Computed values

## hafnium(IV) oxide (No. 29), Zr–F complex (Zr<sub>Hf</sub>–F<sub>O</sub>), charge 0, spin 1/2, on the O site with 3 Hf at a mean 2.10 Å, about C1 symmetry, nucleus: O with 3 Hf at 2.13 to 2.18 Å and 1 Zr at 2.19 Å, 2.19 Å from the atom with the most spin
r2SCAN on HSE06 geometries results
remark: the electron may be partly the host's own; in a test radical the isotropic part was over 25% off the all-electron value
isotropic ¹⁷O hyperfine coupling a: -7.92 MHz
axial ¹⁷O hyperfine coupling b (A∥ = a + 2b): -6.51 MHz

## α-Al2O3 (R-3c), Ga on Al's site next to N on O's site, charge +2, spin 1/2, about C1 symmetry, nucleus: O with 1 N at 1.44 Å and 3 Al at 1.87 to 2.15 Å, 1.44 Å from the atom with the most spin
hybrid DFT (HSE06) results
isotropic ¹⁷O hyperfine coupling a: -7.05 MHz
axial ¹⁷O hyperfine coupling b (A∥ = a + 2b): -14.5 MHz
quadrupole coupling eQVzz/h of ¹⁷O: -13.3 MHz
field-gradient asymmetry η: 0.38
net spin on the atom (in its Voronoi cell): 0.064 electrons
net s spin on the atom (in its PAW sphere): 0.001 electrons

## monoclinic zirconium(IV) oxide, N–Ga complex (N<sub>O</sub>–Ga<sub>Zr</sub>), charge +3, spin 1/2, on the O site with 3 Zr at a mean 2.09 Å, about C1 symmetry, nucleus: O with 1 N at 1.35 Å and 2 Zr at 2.19 to 2.31 Å, 1.35 Å from the atom with the most spin
PBEsol on HSE06 geometries results
isotropic ¹⁷O hyperfine coupling a: -6.62 MHz
axial ¹⁷O hyperfine coupling b (A∥ = a + 2b): -21.7 MHz
quadrupole coupling eQVzz/h of ¹⁷O: -11.9 MHz
net spin on the atom (in its Voronoi cell): 0.128 electrons

## alpha-quartz SiO2 (P3221), Tc on Si's site, charge 0, spin 1/2, about C2 symmetry, nucleus: O with 1 Si at 1.62 Å and 1 Tc at 1.86 Å, 1.86 Å from the atom with the most spin, mean of 2 alike
DD-PBE0 on HSE06 geometries results
remark: the ground state is unsure
isotropic ¹⁷O hyperfine coupling a: -5.35 MHz
axial ¹⁷O hyperfine coupling b (A∥ = a + 2b): -10.4 MHz
quadrupole coupling eQVzz/h of ¹⁷O: -5.15 MHz
net spin on the atom (in its Voronoi cell): 0.049 electrons

## zinc monoxide, vacancy–Cu complex (V<sub>O</sub>–Cu<sub>Zn</sub>), charge 0, spin 1/2, about Cs symmetry, nucleus: O with 1 Cu at 1.95 Å and 3 Zn at 1.97 to 2.00 Å, 1.95 Å from the atom with the most spin, mean of 2 alike
hybrid DFT (HSE06) results
remark: this charge is never the stable one
isotropic ¹⁷O hyperfine coupling a: -14.1 MHz
axial ¹⁷O hyperfine coupling b (A∥ = a + 2b): -9.29 MHz
quadrupole coupling eQVzz/h of ¹⁷O: -1.00 MHz
field-gradient asymmetry η: 0.45
net spin on the atom (in its Voronoi cell): 0.050 electrons
net s spin on the atom (in its PAW sphere): 0.002 electrons

## β-gallium sesquioxide (No. 12), In–Fe complex (In<sub>Ga</sub>–Fe<sub>Ga</sub>), charge +1, spin 2, on the Ga site with 6 O at a mean 2.00 Å and the Ga site with 6 O at a mean 2.00 Å, about C1 symmetry, nucleus: O with 1 Fe at 1.85 Å and 2 Ga at 1.88 to 2.01 Å, 1.85 Å from the atom with the most spin
r2SCAN on HSE06 geometries results
remark: the ground state is unsure; in a test radical the isotropic part was over 25% off the all-electron value
isotropic ¹⁷O hyperfine coupling a: -11.3 MHz
axial ¹⁷O hyperfine coupling b (A∥ = a + 2b): -3.21 MHz

## HfZrO4 (Pc), N on O's site next to Y on Hf's site, polar orthorhombic phase, Hf and Zr in alternate (001) planes, charge +3, spin 1/2, on the O site with 2 Hf and 1 Zr at a mean 2.11 Å, about C1 symmetry, nucleus: O with 2 Zr at 2.02 to 2.20 Å and 1 Hf at 2.13 Å, 3.25 Å from the atom with the most spin
r2SCAN on HSE06 geometries results
remark: in a test radical the isotropic part was over 25% off the all-electron value
isotropic ¹⁷O hyperfine coupling a: -3.44 MHz
axial ¹⁷O hyperfine coupling b (A∥ = a + 2b): -1.88 MHz

## cubic yttrium sesquioxide, Zn at the Y position, charge +1, spin 1, on the Y site with 6 O at a mean 2.28 Å, about C2 symmetry, nucleus: O with 4 Y at 2.24 to 2.38 Å, 2.8 Å from the atom with the most spin, mean of 2 alike
DD-PBE0 on HSE06 geometries results
remark: a lower, rearranged state exists
isotropic ¹⁷O hyperfine coupling a: -6.62 MHz
axial ¹⁷O hyperfine coupling b (A∥ = a + 2b): -5.76 MHz
net spin on the atom (in its Voronoi cell): 0.065 electrons